Computed values

- free-standing rhombohedral (R3) HfO2(111) slab with 5 cation layers, indexed on a 5.1 × 5.1 × 5.1 Å cell, with 2 × (O replaced by NH) on each face per 44 Å² cell, faces named by its polarization as cut: one-shot HSE06 on r²SCAN+rVV10 orbitals and geometries (remark: not checked against measurements) energy of the crystal that it was cut from relative to the bulk monoclinic (P21/c) phase 211.0 meV per cation
- slab model of the tetragonal Hf0.5Zr0.5O2 (100) surface (P42/nmc, free-standing, 8 cation layers), indexed on a 3.6 × 3.6 × 5.2 Å cell, Hf and Zr in alternate planes, with 1 HF taken up on each face per 37 Å² cell: r²SCAN+rVV10 (remark: not checked against measurements) energy of the crystal that it was cut from relative to the bulk monoclinic (P21/c) phase 94.5 meV per cation